{"compound": "the product complex of the gas-phase protolysis Rh(CH2CHCHCH2)Cp + PH3 → Rh(CH2CHCHCH2)(PH2) + CpH", "system": "singlet", "method": "ωB97X-D3(BJ)", "scissile Rh–C bond distance [Å]": 2.14, "Rh–C Mayer BO (bond cleaved in the reaction)": 2.17, "scissile H–P bond distance [Å]": 2.55, "H–P Mayer BO (bond cleaved in the reaction)": 0.00, "distance between the Rh and P atoms that become bonded in the reaction [Å]": 2.39, "MBO(Rh–P) for the bond formed during the reaction": 0.81}
{"compound": "reactant complex of the gas-phase protolysis Rh(EtCp)(cod) + HCl → Rh(cod)Cl + EtCpH", "system": "singlet; EtCpH: 1-ethylcyclopentadiene, cod: 1,5-cyclooctadiene", "method": "ωB97X-D3(BJ)", "scissile Rh–C bond distance [Å]": 2.19, "Rh–C Mayer BO (bond cleaved in the reaction)": 1.84, "scissile H–Cl bond distance [Å]": 1.30, "H–Cl Mayer BO (bond cleaved in the reaction)": 0.89, "distance between the Rh and Cl atoms that become bonded in the reaction [Å]": 3.83, "MBO(Rh–Cl) for the bond formed during the reaction": 0.04}